Simulation summary

r2SCAN+rVV10 gives Sc3CrC4 (scandium chromium carbide) [#71] a formation energy from the elements of -0.58 eV/atom.